DFT results

RbK2LaBr6 [R3] by B1WC → calculated energy gap 5.96 eV
RuNiCuAl3 [P4mm] by r²SCAN+rVV10 → average volume per atom 12.6 Å^3/atom